Calculated properties

Formula, System, Theory, Remark, Result
an N dangling bond (backed by three Ga) near the interface of Al2O3 on GaN(0001), "1.1 Å into the GaN from interface 2, the N face, (000-1), of GaN against Al2O3, total charge 0, reaction: N• + H2 → N-H + H", HISS, "one path at one site in one model; the released atom ends up bonded, not free; a doubtful saddle; no saddle lies above both ends; not checked against measurements", energy of the transition state relative to the neutral dangling bond alone and H2 in the gas 0.63 eV
•GeO_3 dangling-bond defect in the near-interface region of a nitrided GeO2/Ge(001) stack, "5.1 Å into the amorphous GeO2 from interface 1, total charge 0, reaction: Ge• + H2 → Ge-H + H", HSE06, one path at one site in one model; a doubtful saddle; no saddle lies above both ends; not checked against measurements, energy of the transition state relative to the neutral dangling bond alone and H2 in the gas 1.07 eV
SiO2/Si0.5Ge0.5(001) strained to Si, "Si dangling bond (backed by two Si and one Ge, a centre of the Pb family) near the interface, 0.9 Å into the Si0.5Ge0.5 from interface 1, total charge 0, reaction: Si• + H2 → Si-H + H", r2SCAN, "one path at one site in one model; the released atom ends up bonded, not free; the same calculation in HSE06 missed its lab check", energy of the transition state relative to the neutral dangling bond alone and H2 in the gas 1.21 eV; reaction energy from separated reactants to separated products 1.25 eV
near-interfacial Ge DB with three back bonds to Si in a stack of SiO2 on strain-relaxed (001) Si0.75Ge0.25, "0.5 Å into the Si0.75Ge0.25 from interface 2, total charge 0, reaction: Ge• + H2 → Ge-H + H", r2SCAN+rVV10, one path at one site in one model; a doubtful saddle; no saddle lies above both ends; the same calculation in HSE06 missed its lab check, energy of the transition state relative to the neutral dangling bond alone and H2 in the gas 1.31 eV
"near-interface Ge dangling bond (back bonds: 2 Ge, 1 O) in HfO2 on Ge(001)", "0.4 Å into the Ge from interface 2, the lower (001) face of Ge against HfO2, total charge 0, reaction: Ge• + H2 → Ge-H + H", RPBE, "one path at one site in one model; the released atom ends up bonded, not free; more than one step, with one saddle converged; not checked against measurements", energy of the transition state relative to the neutral dangling bond alone and H2 in the gas 1.23 eV
dangling bond of Si3≡C• type near the SiO2 interface with both polar faces of 4H-SiC (model 4), "0.8 Å into the 4H-SiC from interface 2, the C face, (000-1), of 4H-SiC against SiO2, total charge 0, reaction: C• + H2 → C-H + H", LC-ωPBE, one path at one site in one model; the same calculation in HSE06 missed its lab check, energy of the transition state relative to the neutral dangling bond alone and H2 in the gas 1.12 eV; reaction energy from separated reactants to separated products 0.05 eV
"unsaturated bond on a Ga atom bonded to three N atoms, close to the interface of HfO2 on GaN(0001)", "0.7 Å into the GaN from interface 1, the Ga face, (0001), of GaN against HfO2, total charge 0, reaction: Ga• + H2 → Ga-H + H", HISS, "one path at one site in one model; the released atom ends up bonded, not free; a doubtful saddle; no saddle lies above both ends; not checked against measurements", energy of the transition state relative to the neutral dangling bond alone and H2 in the gas 1.09 eV
2Si+1Ga-backed N dangling-bond trap near Si3N4 on polar-face Al0.25Ga0.75N, "1.1 Å into the amorphous Si3N4 from interface 1, the metal face, (0001), of Al0.25Ga0.75N against Si3N4, total charge 0, reaction: N• + H2 → N-H + H", r2SCAN+rVV10, "one path at one site in one model; the released atom ends up bonded, not free; more than one step, with one saddle converged; not checked against measurements", energy of the transition state relative to the neutral dangling bond alone and H2 in the gas 1.90 eV
N dangling bond (backed by three Ga) near the interface of Al2SiO5 on GaN(0001), "1.1 Å into the GaN from interface 2, the N face, (000-1), of GaN against Al2SiO5, total charge 0, reaction: among the atoms of N• + H2, a step that breaks N-H and forms N-H", HISS, one path at one site in one model; a more direct path may be much lower; the dangling bond's spin starts on another atom; not checked against measurements, energy of the transition state relative to the neutral dangling bond alone and H2 in the gas 0.86 eV
Ge dangling bond (back-bonds to two Ge and one Si) near the interface of SiO2 on strain-relaxed Si0.25Ge0.75(001), "0.5 Å into the Si0.25Ge0.75 from interface 2, total charge 0, reaction: Ge• + H2 → Ge-H + H", RPBE, "one path at one site in one model; the released atom ends up bonded, not free; more than one step, with one saddle converged; the same calculation in HSE06 missed its lab check", energy of the transition state relative to the neutral dangling bond alone and H2 in the gas 1.80 eV
"unsaturated bond on a Si atom bonded to three O atoms, close to the interface of SiO2 on Si(110)", "4.3 Å into the amorphous SiO2 from interface 2, total charge 0, reaction: Si• + H2 → Si-H + H", RPBE, one path at one site in one model; no saddle lies above both ends; the same calculation in HSE06 missed its lab check, energy of the transition state relative to the neutral dangling bond alone and H2 in the gas 0.93 eV
a Ga dangling bond (backed by three N) near the interface of SiO2 on the polar faces of GaN, "0.7 Å into the GaN from interface 1, the Ga face, (0001), of GaN against SiO2, total charge 0, reaction: Ga• + H2 → Ga-H + H", HSE06, "one path at one site in one model; the released atom ends up bonded, not free; more than one step, with one saddle converged; not checked against measurements", energy of the transition state relative to the neutral dangling bond alone and H2 in the gas 1.27 eV